Computed values

Crystal & System & Functional & Remark & Result \\
\hline
initially bare α-MoO3(010), after replacing 3.1 O per nm² by S & reaction O(surface) + 1/2 S2(g) → S(surface) + 1/2 O2(g), 1.29 nm² cell & RPBE//r2SCAN+rVV10 & not checked against measurements; the slab may be too thin & mean energy of reaction for building up this coverage from zero 1.66 eV \\
GaN(0001) with a 3:4 F:top-layer Ga ratio, after substitution of 1.0 N nm⁻² by 3 F apiece & reaction N(surface) + 3/2 F2(g) → 3 F(surface) + 1/2 N2(g), 1.05 nm² cell & r2SCAN+rVV10 & not checked against measurements; a rebuilt layer, which a real surface needn't reach; the polar slab has an unscreened field & mean energy of reaction for building up this coverage from zero -10.80 eV \\
I adsorbed on clean Si(111)-2×2 (adatom and rest-atom structure), 7.8 atoms/nm² & reaction HI(g) → I(surface) + 1/2 H2(g), 1.53 nm² cell & r2SCAN+rVV10 & this method missed its lab check on metals; a rebuilt layer, which a real surface needn't reach & mean energy of reaction for building up this coverage from zero -1.65 eV \\
S adsorbed on clean Al(100), coverage 9.4 nm⁻² & reaction 1/2 S2(g) → S(surface), 1.27 nm² cell & r2SCAN+rVV10 & this method missed its lab check; a rebuilt layer, which a real surface needn't reach & mean energy of reaction for building up this coverage from zero -2.62 eV; mean energy of reaction for raising the coverage from 6.3 per nm² to this value -2.48 eV \\